First-principles data

## CuN3C3H4Cl [P-1], neutral C interstitial, 24-atom cell
HSE06+D3(BJ) results
remark: doubtful
calculated max. energy gap near EF: 1.857 eV

## In5Se8 [No. 119]
DFT (r2SCAN) results
remark: doubtful: the cells may differ in a second way, such as a distortion that only some of them made, so their differences needn't come from the stated change
unit-cell edge length a: 7.766 Å
lattice parameter c: 11.81 Å

## Ca2O3Sr [No. 164], (10-10) face, 6.0 Å film
hybrid DFT (HSE06) results
average distance from each atom to its closest neighbor: 2.202 Å
height difference between the highest and lowest nuclei in the film: 4.681 Å
closest atom–atom distance: 2.134 Å

## GeHfO4 [No. 125]
DFT (PBEsol) results
G_VRH: 79.54 GPa
isotropic Young's modulus in the Voigt–Reuss–Hill (VRH) scheme: 215.4 GPa
highest Γ-point phonon frequency of the simulation cell: 793.3 1/cm
median photon energy of the optical transitions: 9.120 eV
Poisson's ratio (Hill): 0.354
isotropic aggregate VP: 6.370 km s⁻¹

## Mo3Re2S10 [Cm], sheet, 1 layer
BEEF-vdW results
electron affinity: 4.59 eV

## Si7C [Cm], B substituting for C (site 1 of 2), 25% B
DFT (r2SCAN) results
DOS within ~0.4 eV of EF: 0.101 states/eV per atom

## TaPd9InGa [I4/mmm]
HSE03 results
calculated band gap Eg: 0.00 eV

## Cu2Sn4Sr3 [No. 12]
PET-MAD-S 1.6 (machine-learned potential) results
G_VRH: 27.35 GPa
isotropic Young's modulus in the Voigt–Reuss–Hill (VRH) scheme: 67.43 GPa
Poisson's ratio (Hill): 0.233
isotropic aggregate VP: 3.750 km s⁻¹
polycrystalline transverse sound velocity: 2.213 km s⁻¹
Debye temperature derived from elastic moduli: 238.8 K

## BiCaCu [No. 216], (110) face, 11.6 Å film
DFT (PBEsol) results
average distance from each atom to its closest neighbor: 2.779 Å
height difference between the highest and lowest nuclei in the film: 9.571 Å
closest atom–atom distance: 2.660 Å

## AgIn5 [Cmmm], (010) surface, 19.6 Å film
hybrid DFT (HSE06) results
remark: doubtful
DOS within ~0.2 eV of EF: 0.334 states/eV per atom

## Br6CsKU [No. 216]
DFT (PBEsol) results
remark: doubtful: the cell and its end members may not have kept one structure
formation energy referenced to the Fm-3m phases of Cs2UBr6 and K2UBr6: 1.485 meV/atom

## HfMoSb [No. 139]
rev-vdW-DF2 results
DOS within ~0.4 eV of EF: 0.369 states/eV per atom